We ran transition-state theory on rev-vdW-DF2//r²SCAN+rVV10 on the reaction [C4H9O]* + Ru(tmm)(CO)3 → [C4H9O]Ru(tmm)(CO)2* + CO (Ru(tmm)(CO)3 = tricarbonyl(trimethylenemethane)ruthenium) at a full inhibitor layer of butanal (bound by butanal + H* → C4H9O*; 3.0 per nm²), less one molecule per cell, on hydroxylated m-ZrO2(-111) surface (4.5 bridging OH/nm²) (1.33 nm² slab cell, gas phase at 10 Pa) (remark: not checked against measurements; an unconfirmed saddle; with estimated vibrations) and found that its log10 of the rate constant from the adsorbed state in s⁻¹ at 250 °C is -6.3. We ran LAK on r²SCAN geometries on an H atom (neighbours Zn at 2.03 Å (which has 4 O), Zn at 2.06 Å (4 O); nearest O at 2.22 and 2.51 Å) with the most spin in its sphere at interstitial H (charge 0; as H on metal; nearest metals Zn at 2.0 Å, Zn at 2.1 Å, Ga at 2.8 Å, Zn at 2.9 Å and Ga at 3.0 Å) in amorphous In-Ga-Zn-O (In:Ga:Zn = 2:2:1) (remark: a learned potential made the glass; this form is never the stable one in HSE06) and found that its l = 0 component of the spin population in the atom's PAW augmentation sphere is 0.308 electrons. When the appearance of H⁺ from gaseous RhH2Cl under electron impact (co-products: RhHCl + 2 e⁻) is calculated with ωB97M-V//ωB97X-D3(BJ) (remark: not checked against measurements; a species has a lower, rearranged form), the thermochemical reaction threshold ΔE(0 K) is 16.10 eV. We ran hybrid DFT (HSE06) on an O vacancy in amorphous In-Ga-Zn oxide (In:Ga:Zn = 3:1:1) (mean over 3 sites with 2 In + 1 Zn around the O site) (remark: a learned potential made the glass; probably too shallow; leaves out levels buried in the valence band; some of its traps are shallow in r2SCAN, and may ionise in a larger cell) and found that its position of the filled Kohn-Sham defect state relative to the CBM, q = 0 is -0.62 eV. We ran r²SCAN ΔSCF on HSE06 geometries on an O atom (bonded to 2 Si at 1.61 Å with an angle of 142°; 2.5 Å into the amorphous SiO2 from the interface) in a stack of SiO2 on Si(001) (model 4) (remark: atoms' shifts narrowly missed their lab check; one small model of the interface) and found that its O 1s binding energy shift relative to the average inside the amorphous SiO2 is -0.23 eV. We ran PBE0-D3(BJ)//ωB97X-D3(BJ) on the gas-phase dissociation HfMe4 → HfMe3 + CH3 (remark: not checked against measurements) and found that its bond dissociation energy (BDE) at 0 K is 3.43 eV. When HfO2 (polar orthorhombic, Pca2_1) co-doped with La on 6.25% and Al on 6.25% of cation sites, with charge-compensating vacancies on 3.12% of the O sublattice (fully relaxed (zero stress), one Hf28La2Al2O62 SQS realization, single ferroelectric domain, Voigt axes 1 ∥ long lattice vector and 3 ∥ P counted from fluorite) is calculated with DFT (PBEsol) (remark: not checked against measurements; the polar phase is strongly distorted), the elastic tensor component C44 is 63 GPa, the elastic tensor component C55 is 52 GPa and the elastic tensor component C66 is 79 GPa. We ran LAK on r²SCAN geometries on an In atom (with a share of the trapped electrons; neighbours O at 2.11, 2.21, 2.24 and 2.25 Å; nearest metal Zn at 2.58 Å; 1.52 Å from the defect) at an O vacancy (charge 0; the missing O was bonded to 1 In, 1 Ga and 1 Zn; nearest metals In at 1.5 Å, Zn at 1.7 Å, Ga at 2.7 Å, Zn at 2.9 Å and Zn at 3.5 Å) in a-InGaZnO4 at a low density of 4.75 g/cm³ (remark: such values missed their lab check, which had only other elements; a learned potential made the glass; includes a lasting rearrangement of the glass) and found that its ¹¹⁵In C_Q is -239 MHz and its asymmetry η_Q of the quadrupole coupling tensor is 0.57. When an O atom (bonded to 3 In and 1 Ga at 1.86 to 2.27 Å) in amorphous In-Ga oxide (In:Ga = 3:1) (defect-free, quenched sample 2) is calculated with DFT (r2SCAN) (remark: such values missed their lab check; a learned potential made the glass), the C_Q(¹⁷O) is -1.90 MHz and the asymmetry η_Q of the quadrupole coupling tensor is 0.55. When an extra Mn atom in amorphous SiO2 (mean over cells' lowest sites) is calculated with r²SCAN+rVV10 on r²SCAN geometries (remark: not checked against measurements; a learned potential made the glass), the charge-state transition level (+/2+) referenced to the VBM is 3.05 eV and the charge-state transition level (0/+) referenced to the VBM is 3.58 eV. When the aqueous equilibrium [Ge(OH)5]⁻ + H3PO4 ⇌ [Ge(HPO4)(OH)3]⁻ + 2 H2O (ligand, in any protonation state: phosphate) is calculated with PBE0-D3(BJ)/SMD//B3LYP-D4 with no outer waters (remark: not checked against measurements, and ωB97M-V/SMD's mean absolute error on binding constants is 8.1 log units), the log K value for the reaction at 25 °C is 11.9. When the reaction Rh(acac)3* + H* → Rh(acac)2* + Hacac* on Si-terminated MnP-type RhSi(011) (axes b < a < c) (Hacac: acetylacetone (enol), acac: acetylacetonate) is calculated with harmonic transition-state theory on rev-vdW-DF2 (remark: this method missed its lab check on barriers; the path may rise further; only an estimate, as no saddle converged), the log10 k_fwd (s⁻¹ per site, unit coverages) at 200 °C is 3.5, the log10 k_fwd (s⁻¹ per site, unit coverages) at 300 °C is 5.4, the log10 k_fwd (s⁻¹ per site, unit coverages) at 400 °C is 6.7 and the log10 of the reverse rate coefficient in s⁻¹ per surface site at 300 °C, for unit coverages of the reacting species is -20.5.